[r2SCAN] α-BeSO₄: net spin moment = 0.0 μ_B/atom
[r2SCAN] (100) PtCaSi₃ surface (space group I4mm): work function = 4.1 eV
[rev-vdW-DF2] P₂Cl₄ (space group P1̄): mean atomic volume = 27 Å³/atom
[r2SCAN+rVV10] Rb2P2S6 (space group Immm): bulk modulus K = 15 GPa